Computed values

When a (11-20) slab of ordered Hg₀.₅Zn₀.₅O [P3m1, No. 156] (t_film = 10.0 Å) is calculated with PET-OMat-S+D3(BJ) (machine-learned potential), the surface energy σ is 0.6 J m⁻².

We ran hybrid DFT (HSE06) on rucklidgeite (PbBi₂Te₄) [R-3m, No. 166] and found that its calculated minimum direct band gap is 0.820 eV.